First-principles data

Tl$_2$CdSnTe$_4$ (space group I$\bar{4}$2m) by r2SCAN+rVV10 and r2SCAN => maximum thickness-shear electromechanical coupling coefficient k² 0.9 %, maximum effective transverse piezoelectric stress constant of a clamped thin film 0.23 C m⁻², maximum piezoelectric energy-harvesting figure of merit (FOM) 0.18 GPa
AgInSnSe4 (space group I-4) by r2SCAN+rVV10 and r2SCAN => maximum thickness-shear electromechanical coupling coefficient k² 2.0 %, maximum effective transverse piezoelectric stress constant of a clamped thin film 0.22 C m⁻², maximum piezoelectric energy-harvesting figure of merit (FOM) 0.45 GPa
CuMg$_2$GaSe$_4$ (space group I$\bar{4}$2m) by r2SCAN => maximum thickness-shear electromechanical coupling coefficient k² 1.2 %, maximum effective transverse piezoelectric stress constant of a clamped thin film 0.17 C m⁻², maximum piezoelectric energy-harvesting figure of merit (FOM) 0.4 GPa
CaSi$_7$N$_{10}$ (space group Pc) by r2SCAN => maximum thickness-shear electromechanical coupling coefficient k² 10.5 %, maximum effective transverse piezoelectric stress constant of a clamped thin film 2.46 C m⁻², maximum piezoelectric energy-harvesting figure of merit (FOM) 32.2 GPa
Cu$_2$Ga$_2$SeS$_3$ (space group C2) by r2SCAN => maximum thickness-shear electromechanical coupling coefficient k² 0.1 %, maximum effective transverse piezoelectric stress constant of a clamped thin film 0.09 C m⁻², maximum piezoelectric energy-harvesting figure of merit (FOM) 0.1 GPa
half-Heusler ZrNiGe by r2SCAN => maximum thickness-shear electromechanical coupling coefficient k² 1.3 %, maximum effective transverse piezoelectric stress constant of a clamped thin film 0.54 C m⁻², maximum piezoelectric energy-harvesting figure of merit (FOM) 1.4 GPa
SiPN3 (space group Cc) by r2SCAN => maximum thickness-shear electromechanical coupling coefficient k² 2.2 %, maximum effective transverse piezoelectric stress constant of a clamped thin film 0.42 C m⁻², maximum piezoelectric energy-harvesting figure of merit (FOM) 2.5 GPa
Y$_6$ZnGe$_2$S$_{14}$ (space group P3) by r2SCAN => maximum thickness-shear electromechanical coupling coefficient k² 30.5 %, maximum effective transverse piezoelectric stress constant of a clamped thin film 2.07 C m⁻², maximum piezoelectric energy-harvesting figure of merit (FOM) 17.4 GPa
Ag$_2$SiSe$_3$ (space group Cc) by r2SCAN+rVV10 and r2SCAN => maximum thickness-shear electromechanical coupling coefficient k² 2.1 %, maximum effective transverse piezoelectric stress constant of a clamped thin film 0.25 C m⁻², maximum piezoelectric energy-harvesting figure of merit (FOM) 0.71 GPa
sulvanite Cu3NbTe4 (space group P-43m) by r2SCAN+rVV10 and r2SCAN => maximum thickness-shear electromechanical coupling coefficient k² 0.4 %, maximum effective transverse piezoelectric stress constant of a clamped thin film 0.10 C m⁻², maximum piezoelectric energy-harvesting figure of merit (FOM) 0.1 GPa
RbCd(NO2)3 (space group R3) by r2SCAN => maximum thickness-shear electromechanical coupling coefficient k² 3.0 %, maximum effective transverse piezoelectric stress constant of a clamped thin film 0.24 C m⁻², maximum piezoelectric energy-harvesting figure of merit (FOM) 0.98 GPa
CuBSeS (space group I2$_1$2$_1$2$_1$) by r2SCAN => maximum thickness-shear electromechanical coupling coefficient k² 0.2 %, maximum effective transverse piezoelectric stress constant of a clamped thin film 0.19 C m⁻², maximum piezoelectric energy-harvesting figure of merit (FOM) 0.4 GPa
cubic CsClO4 (space group F-43m) by r2SCAN => maximum thickness-shear electromechanical coupling coefficient k² 0.6 %, maximum effective transverse piezoelectric stress constant of a clamped thin film 0.05 C m⁻², maximum piezoelectric energy-harvesting figure of merit (FOM) 0.06 GPa
Ga$_2$SeS$_2$ (space group I4$_1$md) by r2SCAN+rVV10 and r2SCAN => maximum thickness-shear electromechanical coupling coefficient k² 0.6 %, maximum effective transverse piezoelectric stress constant of a clamped thin film 0.14 C m⁻², maximum piezoelectric energy-harvesting figure of merit (FOM) 0.35 GPa
Zn2SnGeN4 (space group Pmn21) by r2SCAN => maximum thickness-shear electromechanical coupling coefficient k² 3.0 %, maximum effective transverse piezoelectric stress constant of a clamped thin film 0.73 C m⁻², maximum piezoelectric energy-harvesting figure of merit (FOM) 5.0 GPa
GaCr$_3$HfSe$_8$ (space group R3m) by r2SCAN and PBEsol+U => maximum thickness-shear electromechanical coupling coefficient k² 0.4 %, maximum effective transverse piezoelectric stress constant of a clamped thin film 0.19 C m⁻², maximum piezoelectric energy-harvesting figure of merit (FOM) 0.28 GPa
K$_3$B$_6$O$_{10}$Br (space group R3m) by r2SCAN => maximum thickness-shear electromechanical coupling coefficient k² 2.8 %, maximum effective transverse piezoelectric stress constant of a clamped thin film 0.27 C m⁻², maximum piezoelectric energy-harvesting figure of merit (FOM) 1.6 GPa
WTe$_2$ (space group R3m) by r2SCAN+rVV10 and r2SCAN => maximum thickness-shear electromechanical coupling coefficient k² 2.0 %, maximum effective transverse piezoelectric stress constant of a clamped thin film 0.50 C m⁻², maximum piezoelectric energy-harvesting figure of merit (FOM) 1.5 GPa
CaO$_2$ (space group Pna2$_1$) by r2SCAN => maximum thickness-shear electromechanical coupling coefficient k² 0.4 %, maximum effective transverse piezoelectric stress constant of a clamped thin film 0.11 C m⁻², maximum piezoelectric energy-harvesting figure of merit (FOM) 0.14 GPa
InS (space group R3m) by r2SCAN+rVV10 and r2SCAN => maximum thickness-shear electromechanical coupling coefficient k² 0.2 %, maximum effective transverse piezoelectric stress constant of a clamped thin film 0.05 C m⁻², maximum piezoelectric energy-harvesting figure of merit (FOM) 0.04 GPa
CuInSiSe$_4$ (space group I$\bar{4}$) by r2SCAN+rVV10 and r2SCAN => maximum thickness-shear electromechanical coupling coefficient k² 1.9 %, maximum effective transverse piezoelectric stress constant of a clamped thin film 0.29 C m⁻², maximum piezoelectric energy-harvesting figure of merit (FOM) 0.93 GPa
In$_2$Te$_2$Se (space group Cc) by r2SCAN+rVV10 and r2SCAN => maximum thickness-shear electromechanical coupling coefficient k² 2.2 %, maximum effective transverse piezoelectric stress constant of a clamped thin film 0.24 C m⁻², maximum piezoelectric energy-harvesting figure of merit (FOM) 0.5 GPa
AgZn$_3$GaS$_5$ (space group P1) by r2SCAN => maximum thickness-shear electromechanical coupling coefficient k² 0.9 %, maximum effective transverse piezoelectric stress constant of a clamped thin film 0.22 C m⁻², maximum piezoelectric energy-harvesting figure of merit (FOM) 0.6 GPa
CaAg$_2$SiSe$_4$ (space group I222) by r2SCAN+rVV10 and r2SCAN => maximum thickness-shear electromechanical coupling coefficient k² 16.4 %, maximum effective transverse piezoelectric stress constant of a clamped thin film 0.76 C m⁻², maximum piezoelectric energy-harvesting figure of merit (FOM) 4.0 GPa